According to r2SCAN+rVV10 + harmonic transition-state theory on rescaled r2SCAN geometries and vibrations, He_i diffusion in Mo (space group No. 229) (remark: not checked against measurements; rough, as the barrier is comparable to kT; most of the impurity would be trapped at vacancies, so a measured diffusivity would be lower) has a log10 of the diffusivity in m²/s (100 °C) of -8.3, a log10 of the diffusivity in m²/s (400 °C) of -7.8, a log10 of the diffusivity in m²/s (800 °C) of -7.5, an activation energy of diffusion (Arrhenius slope at 400 °C) of 0.08 eV and a log10 of the diffusion prefactor D0 in m²/s (400 °C) of -7.2.
At the r2SCAN + harmonic transition-state theory level, Ar migration by the interstitial mechanism in NiAl (space group Pm-3m) (remark: not checked against measurements; the small cell strains the interstitial, raising its energy; the small cell strains the saddle, raising its energy; most of the impurity would be trapped at vacancies, so a measured diffusivity would be lower) shows a log10 of the diffusivity in m²/s (100 °C) of -9.4, a log10 of the diffusivity in m²/s (400 °C) of -8.4, a log10 of the diffusivity in m²/s (800 °C) of -7.9, an activation energy of diffusion (Arrhenius slope at 400 °C) of 0.16 eV and a log10 of the diffusion prefactor D0 in m²/s (400 °C) of -7.2.
At the PBEsol + harmonic transition-state theory on rescaled r2SCAN geometries and vibrations level, O_i diffusion in Ni2Si (space group No. 62) (∥ [010], fastest axis) (remark: not checked against measurements) shows a log10 of the diffusivity in m²/s (100 °C) of -20.2, a log10 of the diffusivity in m²/s (400 °C) of -14.2, a log10 of the diffusivity in m²/s (800 °C) of -11.5, an activation energy of diffusion (Arrhenius slope at 400 °C) of 0.98 eV and a log10 of the diffusion prefactor D0 in m²/s (400 °C) of -6.9.
According to RPBE + harmonic transition-state theory on rescaled r2SCAN geometries and vibrations, an additional F atom in a-Ta36Si14N50 (mean across supercells, quantum tunneling not included) (remark: not checked against measurements; a cell of the glass isn't fully settled; for H in metallic glasses such barriers are mostly above the measured ones; a learned potential made the glass; may be off by several orders of magnitude) has a log10 of the diffusivity in m²/s (25 °C) of -48.9, a log10 of the diffusivity in m²/s (100 °C) of -40.4 and a log10 of the diffusivity in m²/s (400 °C) of -25.3.
At the r2SCAN+rVV10 + harmonic transition-state theory on rescaled r2SCAN geometries and vibrations level, H_i diffusion in B2Zr (space group No. 191) (over-barrier hopping only, D_min direction [001]) (remark: not checked against measurements) shows a log10 of the diffusivity in m²/s (100 °C) of -21.2, a log10 of the diffusivity in m²/s (400 °C) of -14.4, a log10 of the diffusivity in m²/s (800 °C) of -11.2, an activation energy of diffusion (Arrhenius slope at 400 °C) of 1.14 eV and a log10 of the diffusion prefactor D0 in m²/s (400 °C) of -5.9.
According to r2SCAN + harmonic transition-state theory, C migration by the interstitial mechanism in TiAl (space group P4/mmm) (in the fastest direction, within the (001) plane) (remark: not checked against measurements; run without spin, though r2SCAN would give the crystal moments; reaching this path from the most stable site may cost more) has a log10 of the diffusivity in m²/s (100 °C) of -40.1, a log10 of the diffusivity in m²/s (400 °C) of -24.9, a log10 of the diffusivity in m²/s (800 °C) of -17.7, an activation energy of diffusion (Arrhenius slope at 400 °C) of 2.56 eV and a log10 of the diffusion prefactor D0 in m²/s (400 °C) of -5.7.
At the r2SCAN+rVV10 + harmonic transition-state theory on rescaled r2SCAN geometries and vibrations level, B_i diffusion in Rh (space group No. 225) (remark: the same calculation in r2SCAN missed its lab check on diffusivities) shows a log10 of the diffusivity in m²/s (100 °C) of -36.8, a log10 of the diffusivity in m²/s (400 °C) of -23.3, a log10 of the diffusivity in m²/s (800 °C) of -17.1, an activation energy of diffusion (Arrhenius slope at 400 °C) of 2.24 eV and a log10 of the diffusion prefactor D0 in m²/s (400 °C) of -6.6.
At the r2SCAN + harmonic transition-state theory level, I_i diffusion in NTi (space group No. 225) (at the energy minimum I displaces one N atom and sits on its lattice site) (remark: not checked against measurements; the small cell strains the interstitial, raising its energy; the small cell strains the saddle, raising its energy; a lower path may have been missed; most of the impurity would be trapped at vacancies, so a measured diffusivity would be lower) shows a log10 of the diffusivity in m²/s (100 °C) of -58.5, a log10 of the diffusivity in m²/s (400 °C) of -35.5, a log10 of the diffusivity in m²/s (800 °C) of -24.8, an activation energy of diffusion (Arrhenius slope at 400 °C) of 3.83 eV and a log10 of the diffusion prefactor D0 in m²/s (400 °C) of -6.8.
At the r2SCAN + harmonic transition-state theory level, H_i diffusion in Al3Ni2 (space group No. 164) (over-barrier hopping only, along the fastest axis, only slightly anisotropic) (remark: not checked against measurements) shows a log10 of the diffusivity in m²/s (100 °C) of -14.4, a log10 of the diffusivity in m²/s (400 °C) of -10.6, a log10 of the diffusivity in m²/s (800 °C) of -8.9, an activation energy of diffusion (Arrhenius slope at 400 °C) of 0.64 eV and a log10 of the diffusion prefactor D0 in m²/s (400 °C) of -5.9.
According to r2SCAN+rVV10 + harmonic transition-state theory on rescaled r2SCAN geometries and vibrations, H_i diffusion in NV2 (space group No. 162) (over-barrier hopping only, D_min direction [001]) (remark: not checked against measurements; reaching this path from the most stable site may cost more) has a log10 of the diffusivity in m²/s (100 °C) of -24.2, a log10 of the diffusivity in m²/s (400 °C) of -16.0, a log10 of the diffusivity in m²/s (800 °C) of -12.2, an activation energy of diffusion (Arrhenius slope at 400 °C) of 1.35 eV and a log10 of the diffusion prefactor D0 in m²/s (400 °C) of -5.9.
At the PBEsol + harmonic transition-state theory on rescaled r2SCAN geometries and vibrations level, H migration by the interstitial mechanism in MoN (space group Pnma) (no tunneling, in the slowest direction, along [100]) (remark: not checked against measurements; most of the impurity would be trapped at vacancies, so a measured diffusivity would be lower) shows a log10 of the diffusivity in m²/s (100 °C) of -21.8, a log10 of the diffusivity in m²/s (400 °C) of -14.7, a log10 of the diffusivity in m²/s (800 °C) of -11.5, an activation energy of diffusion (Arrhenius slope at 400 °C) of 1.18 eV and a log10 of the diffusion prefactor D0 in m²/s (400 °C) of -5.9.
According to PBEsol + harmonic transition-state theory on rescaled r2SCAN geometries and vibrations, S_i diffusion in W (space group No. 229) (remark: not checked against measurements; the barrier differs much at the rougher settings that chose the path; most of the impurity would be trapped at vacancies, so a measured diffusivity would be lower) has a log10 of the diffusivity in m²/s (100 °C) of -10.6, a log10 of the diffusivity in m²/s (400 °C) of -9.0, a log10 of the diffusivity in m²/s (800 °C) of -8.3, an activation energy of diffusion (Arrhenius slope at 400 °C) of 0.26 eV and a log10 of the diffusion prefactor D0 in m²/s (400 °C) of -7.1.
According to RPBE + harmonic transition-state theory on rescaled r2SCAN geometries and vibrations, B_i diffusion in AlRu (space group No. 221) (remark: not checked against measurements) has a log10 of the diffusivity in m²/s (100 °C) of -23.1, a log10 of the diffusivity in m²/s (400 °C) of -15.3, a log10 of the diffusivity in m²/s (800 °C) of -11.7, an activation energy of diffusion (Arrhenius slope at 400 °C) of 1.30 eV and a log10 of the diffusion prefactor D0 in m²/s (400 °C) of -5.6.
According to RPBE + harmonic transition-state theory on rescaled r2SCAN geometries and vibrations, F_i diffusion in NTi2 (space group No. 136) (∥ [001], fastest axis) (remark: not checked against measurements) has a log10 of the diffusivity in m²/s (100 °C) of -8.7, a log10 of the diffusivity in m²/s (400 °C) of -8.0, a log10 of the diffusivity in m²/s (800 °C) of -7.7, an activation energy of diffusion (Arrhenius slope at 400 °C) of 0.11 eV and a log10 of the diffusion prefactor D0 in m²/s (400 °C) of -7.2.
According to RPBE + harmonic transition-state theory on rescaled r2SCAN geometries and vibrations, H_i diffusion in NiSi (space group No. 62) (parallel to [010] (direction of maximum diffusivity), quantum tunneling not included) (remark: not checked against measurements) has a log10 of the diffusivity in m²/s (100 °C) of -10.4, a log10 of the diffusivity in m²/s (400 °C) of -8.4, a log10 of the diffusivity in m²/s (800 °C) of -7.5, an activation energy of diffusion (Arrhenius slope at 400 °C) of 0.33 eV and a log10 of the diffusion prefactor D0 in m²/s (400 °C) of -6.0.
According to RPBE + harmonic transition-state theory on rescaled r2SCAN geometries and vibrations, B migration by the interstitial mechanism in Al (space group Fm-3m) (remark: the same calculation in r2SCAN missed its lab check on diffusivities) has a log10 of the diffusivity in m²/s (100 °C) of -16.7, a log10 of the diffusivity in m²/s (400 °C) of -11.7, a log10 of the diffusivity in m²/s (800 °C) of -9.4, an activation energy of diffusion (Arrhenius slope at 400 °C) of 0.83 eV and a log10 of the diffusion prefactor D0 in m²/s (400 °C) of -5.6.
According to r2SCAN + harmonic transition-state theory, an extra F atom in amorphous MoN (mean over cells, no tunneling) (remark: not checked against measurements; a most stable site has a host atom moved to another place, and a lower one may have been missed; for H in metallic glasses such barriers are mostly above the measured ones; a learned potential made the glass; may be off by several orders of magnitude) has a log10 of the diffusivity in m²/s (25 °C) of -51.4, a log10 of the diffusivity in m²/s (100 °C) of -42.5 and a log10 of the diffusivity in m²/s (400 °C) of -26.6.
According to PBEsol + harmonic transition-state theory on rescaled r2SCAN geometries and vibrations, H migration by the interstitial mechanism in CuAl2 (space group I4/mcm) (no tunneling, in the fastest direction, along [001]) (remark: not checked against measurements; in at least one functional the barrier is too small to resolve; rough, as the barrier is comparable to kT) has a log10 of the diffusivity in m²/s (100 °C) of -7.3, a log10 of the diffusivity in m²/s (400 °C) of -7.3, a log10 of the diffusivity in m²/s (800 °C) of -7.3, an activation energy of diffusion (Arrhenius slope at 400 °C) of 0.00 eV and a log10 of the diffusion prefactor D0 in m²/s (400 °C) of -7.3.
At the r2SCAN+rVV10 + harmonic transition-state theory on rescaled r2SCAN geometries and vibrations level, F_i diffusion in Al3Ru2 (space group No. 139) (along the fastest diffusion direction, in the (001) plane) (remark: not checked against measurements; the barrier differs much at the rougher settings that chose the path; most of the impurity would be trapped at vacancies, so a measured diffusivity would be lower) shows a log10 of the diffusivity in m²/s (100 °C) of -15.5, a log10 of the diffusivity in m²/s (400 °C) of -11.9, a log10 of the diffusivity in m²/s (800 °C) of -10.2, an activation energy of diffusion (Arrhenius slope at 400 °C) of 0.60 eV and a log10 of the diffusion prefactor D0 in m²/s (400 °C) of -7.4.
At the PBEsol + harmonic transition-state theory on rescaled r2SCAN geometries and vibrations level, an additional H atom in a-Ta4N5 (mean across supercells, quantum tunneling not included) (remark: not checked against measurements; for H in metallic glasses such barriers are mostly above the measured ones; a learned potential made the glass; may be off by several orders of magnitude) shows a log10 of the diffusivity in m²/s (25 °C) of -34.4, a log10 of the diffusivity in m²/s (100 °C) of -28.8 and a log10 of the diffusivity in m²/s (400 °C) of -18.7.
According to RPBE + harmonic transition-state theory on rescaled r2SCAN geometries and vibrations, H_i diffusion in Si2Zr (space group No. 63) (parallel to [100] (direction of maximum diffusivity), quantum tunneling not included) (remark: not checked against measurements; most of the impurity would be trapped at vacancies, so a measured diffusivity would be lower) has a log10 of the diffusivity in m²/s (100 °C) of -9.7, a log10 of the diffusivity in m²/s (400 °C) of -8.1, a log10 of the diffusivity in m²/s (800 °C) of -7.3, an activation energy of diffusion (Arrhenius slope at 400 °C) of 0.27 eV and a log10 of the diffusion prefactor D0 in m²/s (400 °C) of -6.0.
At the RPBE + harmonic transition-state theory on rescaled r2SCAN geometries and vibrations level, O_i diffusion in RuSi (space group No. 221) (remark: not checked against measurements; most of the impurity would be trapped at vacancies, so a measured diffusivity would be lower; reaching this path from the most stable site may cost more) shows a log10 of the diffusivity in m²/s (100 °C) of -13.4, a log10 of the diffusivity in m²/s (400 °C) of -10.6, a log10 of the diffusivity in m²/s (800 °C) of -9.3, an activation energy of diffusion (Arrhenius slope at 400 °C) of 0.46 eV and a log10 of the diffusion prefactor D0 in m²/s (400 °C) of -7.1.
According to PBEsol + harmonic transition-state theory on rescaled r2SCAN geometries and vibrations, O_i diffusion in Nb (space group No. 229) (remark: the same calculation in r2SCAN missed its lab check on diffusivities) has a log10 of the diffusivity in m²/s (100 °C) of -21.8, a log10 of the diffusivity in m²/s (400 °C) of -15.1, a log10 of the diffusivity in m²/s (800 °C) of -12.0, an activation energy of diffusion (Arrhenius slope at 400 °C) of 1.11 eV and a log10 of the diffusion prefactor D0 in m²/s (400 °C) of -6.8.
According to RPBE + harmonic transition-state theory on rescaled r2SCAN geometries and vibrations, an additional O atom in a-TiN (mean across supercells, quantum tunneling not included) (remark: not checked against measurements; a most stable site has a host atom moved to another place, and a lower one may have been missed; leaves out a cell with no converged saddle; for H in metallic glasses such barriers are mostly above the measured ones; a learned potential made the glass; may be off by several orders of magnitude) has a log10 of the diffusivity in m²/s (25 °C) of -63.3, a log10 of the diffusivity in m²/s (100 °C) of -51.9 and a log10 of the diffusivity in m²/s (400 °C) of -31.9.
According to RPBE + harmonic transition-state theory on rescaled r2SCAN geometries and vibrations, N_i diffusion in Ru (space group No. 194) (∥ [001], fastest axis) (remark: the same calculation in r2SCAN missed its lab check on diffusivities) has a log10 of the diffusivity in m²/s (100 °C) of -18.8, a log10 of the diffusivity in m²/s (400 °C) of -13.3, a log10 of the diffusivity in m²/s (800 °C) of -10.8, an activation energy of diffusion (Arrhenius slope at 400 °C) of 0.91 eV and a log10 of the diffusion prefactor D0 in m²/s (400 °C) of -6.5.
According to r2SCAN+rVV10 + harmonic transition-state theory on rescaled r2SCAN geometries and vibrations, C migration by the interstitial mechanism in TaN (space group P-6m2) (at rest C takes a site of N and pushes that atom out, in the fastest direction, within the (001) plane) (remark: not checked against measurements; a lower path may have been missed; most of the impurity would be trapped at vacancies, so a measured diffusivity would be lower) has a log10 of the diffusivity in m²/s (100 °C) of -42.3, a log10 of the diffusivity in m²/s (400 °C) of -26.4, a log10 of the diffusivity in m²/s (800 °C) of -19.1, an activation energy of diffusion (Arrhenius slope at 400 °C) of 2.64 eV and a log10 of the diffusion prefactor D0 in m²/s (400 °C) of -6.7.
According to RPBE + harmonic transition-state theory on rescaled r2SCAN geometries and vibrations, H_i diffusion in NV (space group No. 187) (parallel to [001] (direction of maximum diffusivity), quantum tunneling not included) (remark: not checked against measurements) has a log10 of the diffusivity in m²/s (100 °C) of -15.4, a log10 of the diffusivity in m²/s (400 °C) of -10.9, a log10 of the diffusivity in m²/s (800 °C) of -8.8, an activation energy of diffusion (Arrhenius slope at 400 °C) of 0.75 eV and a log10 of the diffusion prefactor D0 in m²/s (400 °C) of -5.2.
At the r2SCAN + harmonic transition-state theory level, Cl_i diffusion in NTa2 (space group No. 162) (at rest Cl takes a site of N and pushes that atom out, in the slowest direction, along [001]) (remark: not checked against measurements; the lowest interstitial has a host atom off its site, which may take a high barrier to reach; the small cell strains the saddle, raising its energy; most of the impurity would be trapped at vacancies, so a measured diffusivity would be lower; reaching this path from the most stable site may cost more) shows a log10 of the diffusivity in m²/s (100 °C) of -32.8, a log10 of the diffusivity in m²/s (400 °C) of -21.1, a log10 of the diffusivity in m²/s (800 °C) of -15.7, an activation energy of diffusion (Arrhenius slope at 400 °C) of 1.93 eV and a log10 of the diffusion prefactor D0 in m²/s (400 °C) of -6.6.
According to RPBE + harmonic transition-state theory on rescaled r2SCAN geometries and vibrations, H_i diffusion in IrSi (space group No. 62) (over-barrier hopping only, D_min direction [100]) (remark: not checked against measurements) has a log10 of the diffusivity in m²/s (100 °C) of -12.3, a log10 of the diffusivity in m²/s (400 °C) of -9.7, a log10 of the diffusivity in m²/s (800 °C) of -8.5, an activation energy of diffusion (Arrhenius slope at 400 °C) of 0.42 eV and a log10 of the diffusion prefactor D0 in m²/s (400 °C) of -6.5.
According to r2SCAN+rVV10 + harmonic transition-state theory on rescaled r2SCAN geometries and vibrations, H_i diffusion in O2Ru (space group No. 136) (parallel to [001] (direction of maximum diffusivity), quantum tunneling not included) (remark: not checked against measurements; run without spin, though r2SCAN would give the crystal moments) has a log10 of the diffusivity in m²/s (100 °C) of -16.4, a log10 of the diffusivity in m²/s (400 °C) of -11.8, a log10 of the diffusivity in m²/s (800 °C) of -9.6, an activation energy of diffusion (Arrhenius slope at 400 °C) of 0.78 eV and a log10 of the diffusion prefactor D0 in m²/s (400 °C) of -5.9.
At the r2SCAN + harmonic transition-state theory level, an extra C atom in amorphous W2N (mean over cells, no tunneling) (remark: not checked against measurements; the glass itself settled at a site, which makes this unsure; for H in metallic glasses such barriers are mostly above the measured ones; a learned potential made the glass; may be off by several orders of magnitude) shows a log10 of the diffusivity in m²/s (25 °C) of -54.0, a log10 of the diffusivity in m²/s (100 °C) of -44.4 and a log10 of the diffusivity in m²/s (400 °C) of -27.6.
According to RPBE + harmonic transition-state theory on rescaled r2SCAN geometries and vibrations, H_i diffusion in AlNTi2 (space group No. 194) (over-barrier hopping only, D_min direction [001]) (remark: not checked against measurements) has a log10 of the diffusivity in m²/s (100 °C) of -43.7, a log10 of the diffusivity in m²/s (400 °C) of -26.4, a log10 of the diffusivity in m²/s (800 °C) of -18.5, an activation energy of diffusion (Arrhenius slope at 400 °C) of 2.85 eV and a log10 of the diffusion prefactor D0 in m²/s (400 °C) of -5.1.